Simulation summary

At the DFT (PBEsol) level, substitutional indium in Ta [Im-3m] (remark: this method missed its lab check) shows an elastic dipole P, with Pij = P δij (positive for expansion of the host) of 3.7 eV. According to ωB97M-V//r²SCAN+rVV10, the reaction [C4H9S]* + Hf(NEtMe)4 → NEtMe* + [C4H9S]Hf(NEtMe)3 (Hf(NEtMe)4 = tetrakis(ethylmethylamido)hafnium) at a full inhibitor layer of butanethiol (bound by BuSH + OH* → C4H9S* + H2O; 3.3 per nm²) on amorphous HfO2 with 6.7 OH per nm² (1.19 nm² cell) (remark: not checked against measurements; from a constrained structure, not a true saddle; one patch of a glass that a learned potential made) has a transition-state energy relative to the separated reactants of -0.14 eV and a reaction barrier from the adsorbed state of 0.84 eV. According to LAK on r²SCAN geometries, an O atom (bonded to 3 In; 3.35 Å from the defect) at an O vacancy holding one H (charge -1; as H on metal; the missing O was bonded to 3 In and 1 Ga; nearest metals In at 1.6 Å, In at 1.7 Å, In at 2.5 Å, In at 3.3 Å and In at 3.4 Å) in amorphous phase of In-Ga-Zn-O with 4:1:1 cation stoichiometry (remark: such values missed their lab check; a learned potential made the glass; it may ionize in a larger cell; metals trap two of the electrons, and in HSE06 such forms are almost never as stable as charge +1) has a C_Q(¹⁷O) of 4.76 MHz. At the r²SCAN+rVV10 level, the ligand transfer F* + SiCl4 → Cl* + SiFCl3, which hands Cl to a top Sn atom (originally bonded to 6 F) on (001) SnF4 (1.65 nm² cell) shows a transition-state Bader charge of the reacting Sn atom of 2.78 e, a transition-state Bader charge of the reacting F atom of -0.80 e, a transition-state Bader charge of the reacting Si atom of 3.03 e and a transition-state Bader charge of the reacting Cl atom of -0.59 e. According to transition-state theory on RPBE//r²SCAN+rVV10, the etch step (*O)2Si(OH)2 + HF(g) + H2O(g) → (*O)2SiF(OH) + H2O(g) + H2O(g) (HF replacing OH, with H2O as the proton's relay) on OH-covered SiO2 (0001) surface (α-quartz model) with 9.7 silanediol-type hydroxyls per nm², counted as OH (1.44 nm² cell) (remark: r2SCAN+rVV10 missed its lab check on barriers; the products lie above the transition state) has a log10 of the first-order rate constant in s⁻¹ for reaction of the adsorbed reactant at 25 °C of -8.0, a log10 of the first-order rate constant in s⁻¹ for reaction of the adsorbed reactant at 250 °C of 0.1 and a log10 of the first-order rate constant in s⁻¹ for reaction of the adsorbed reactant at 600 °C of 4.3. According to PBE0-D3(BJ)//ωB97X-D3(BJ), C2F4(g) dissociating to CF2(g) + CF2(g) (parent molecule: tetrafluoroethylene) (remark: not checked against measurements) has a 0 K bond dissociation energy of 3.28 eV. At the r²SCAN+rVV10 level, an unsupported w-ZnO(0001) film (P6_3mc, 2 cation layers) (2×2 cell, with 1 × (O²⁻ added on the positive face and O²⁻ taken off on the negative face) per 36 Å² cell, faces named by its polarization as cut) (remark: not checked against measurements; the film left that phase as it relaxed, and what it became depends on the search; the phase may yet survive in DFT) shows an excess stress per surface in the direction of the 6.46 Å cell edge (positive values tensile) of -1.86 N/m, an excess in-plane normal force per unit width per face perpendicular to the 6.46 Å cell edge (positive in tension) of -1.80 N/m and a magnitude of the excess stress σxy per face (x along the 6.46 Å cell edge) of 0.00 N/m. At the HSE06 hybrid DFT level, defect complex of an oxygen vacancy and an added hydrogen atom near the a-SiO2/a-InGaZnO4 heterointerface (model 2) (0.5 Å into the amorphous SiO2 from interface 2) (remark: one site in one model; includes a wider rearrangement of the stack; not checked against measurements) shows a binding energy of H relative to interstitial H at 5.0 Å into the amorphous SiO2, positive for bound, EF at the a-InGaZnO4 CBM of 1.57 eV. According to optB88-vdW//rev-vdW-DF2, CH3CHCH adsorbed on Si/Ti-terminated C54-TiSi2(131) (axes a < b < c) (remark: the same calculation in rev-vdW-DF2 missed its lab check) has a formation energy referenced to gas-phase CH4 and H2 of 1.71 eV. At the HSE06 hybrid DFT level, hydrogen at an interstitial site next to a carbon-on-silicon antisite in 4H-SiC [P6_3mc] (in its lowest form at each charge) (remark: not checked against measurements) shows a minimum principal component of the elastic dipole tensor, charge state +1, Fermi level at the valence band maximum (positive for expansion) of -15.9 eV, a middle principal elastic dipole moment at charge +1, Fermi level at VBM (sign convention: positive expands the crystal) of -9.7 eV and a largest principal elastic dipole component, q = +1, Fermi level referenced to and set at the VBM (positive sign for lattice dilation) of 9.8 eV. At the r2SCAN meta-GGA level, an O atom (bonded to 2 In and 1 Ga; 3.54 Å from the defect) at interstitial H (charge -1; as a hydroxyl; nearest metals In at 2.4 Å, In at 2.7 Å, In at 2.7 Å, In at 2.8 Å and In at 3.0 Å) in amorphous indium-gallium oxide (1:2 In:Ga) (remark: not checked against measurements; a learned potential made the glass; it may ionize in a larger cell; metals trap two of the electrons, and in HSE06 such forms are almost never as stable as charge +1; includes a lasting rearrangement of the glass; without the cell's charged background, about 0.2 eV higher per unit of positive charge; with the core hole its sign may differ) shows an initial-state ΔBE(O 1s) vs. the O mean in the defect-free film of -0.66 eV and a defect-induced initial-state shift in the O 1s binding energy of the same atom of -0.14 eV. At the DFT-LDA level, wurtzite AlN with 8.33% Be on the cation sublattice and 8.33% O on the anion sublattice (stress-free, one quasi-random Al44Be4N44O4 cell) (remark: not checked against measurements) shows an a lattice parameter of 3.073 Å and a lattice parameter c of 4.898 Å. At the r2SCAN meta-GGA level, bulk SnO2 (P42/mnm) in which W substitutes for 4.17 mol% of the Sn (dopant density 1.1×10²¹ cm⁻³) (periodic array of neutral dopants, at the undoped r2SCAN lattice, no spin-orbit coupling) (remark: not checked against measurements; one dopant per cell can't show mixed charge states; dopant states pin the Fermi level, so the carrier count is an estimate) shows a number of delocalised electrons contributed per dopant of 0.75. According to ωB97M-V//ωB97X-D3(BJ), gaseous Ta(NEt2)3 (name: tris(diethylamido)tantalum) (remark: not checked against measurements; spin-contaminated; more diffuse functions might bind the anion more; the ion is at best metastable) has a vertical electron detachment energy of the anion of 0.09 eV. At the DFT (PBEsol) level, rock salt GaN with Lu on 25% of the cation sites (stress-free, one quasi-random Ga36Lu12N48 cell) (remark: the same calculation in r2SCAN+rVV10 missed its lab check) shows a total energy relative to the wurtzite structure of 493.1 meV per formula unit. At the harmonic transition-state theory on rev-vdW-DF2 level, the transfer of N(CH3)2 from adsorbed Al(N(CH3)2)Br to the Al-terminated Al3Ta(110) surface leaving adsorbed AlBr (remark: this method missed its lab check on barriers) shows a log10 k_fwd (s⁻¹) at 200 °C of 1.3, a log10 k_fwd (s⁻¹) at 300 °C of 3.4 and a log10 k_fwd (s⁻¹) at 400 °C of 4.9. At the ωB97X-D3(BJ) level, gaseous LaOCl (name: chlorooxolanthanum) shows a La–O distance of 1.910 Å, a La–Cl distance of 2.651 Å and a Cl–La–O angle of 115 °. According to r²SCAN with HSE06 band edges, boron substituting for titanium in tausonite (SrTiO3) (with the pure elements as reservoirs) (remark: not checked against measurements) has a formation energy with the Fermi level at midgap of 5.07 eV and a most stable charge state with the Fermi level at midgap of -1 e. According to ωB97M-V//ωB97X-D3(BJ), the gas-phase dissociation InBr3(NCMe) → InBr2(NCMe) + Br (NCMe: acetonitrile) (remark: not checked against measurements) has a 0 K bond dissociation energy of 3.37 eV. According to r²SCAN on HSE06 geometries, Al on Ga's site next to a vacancy of Ga in InGaZnO4 [P2/m] (Ga and Zn ordered in rows, charge -2, spin 1/2, about Cs symmetry, nucleus: Al with 5 O at 1.81 to 1.91 Å, part of the defect, 1.83 Å from the atom with the most spin) has a ∫(ρ↑ − ρ↓) dV over the atom's Voronoi cell of -0.013 electrons. At the RPBE//r²SCAN+rVV10 level, the reaction Ru(CO)2* + CO(g) → Ru(CO)3* at the added Ru atom (originally bonded to 3 Ru) on Ru(0001) slab with an adatom (1.57 nm² cell) (remark: not checked against measurements; a state may be metastable; its electronic state is in doubt) shows a ligand-uptake reaction energy of -1.37 eV. At the ωB97M-V//ωB97X-D3(BJ) level, the gas-phase dissociation Fe(CO)2(NO)⁻ → Fe(CO)2⁻ + NO (remark: not checked against measurements; a ground state's spin is unsure; spin-contaminated) shows a ΔE of dissociation at 0 K of 2.72 eV. At the scalar-relativistic ωB97M-V level, a pair of neutral Br and Tl atoms in vacuum (lowest electronic state found, relative to the separate atoms) (remark: not checked against measurements; lacks spin-orbit coupling, which matters here) shows an interaction energy at a separation of 1.1 Å of 155.9 eV, an interaction energy at a separation of 1.2 Å of 100.7 eV, an interaction energy at a separation of 1.3 Å of 65.70 eV, an interaction energy at a separation of 1.4 Å of 42.88 eV, an interaction energy at a separation of 1.5 Å of 27.65 eV and an interaction energy at a separation of 1.6 Å of 17.33 eV. According to optB88-vdW on rev-vdW-DF2 geometries, an ordered monolayer of the amine C10H6F17N (R-NH2 → RNH2*, R = 1H,1H,2H,2H-perfluorodecyl) on bare (001)-oriented monoclinic WO3 surface (1.84 molecules per nm², 1 per cell) (remark: not checked against measurements) has a grafting energy per molecule from the vapour onto the ungrafted surface (favourable when negative) of -2.80 eV.